Simulation summary

[PBEsol] tetragonal BaPbSn2O6 (space group I4mm): effective mass of electrons = 0.21 m_0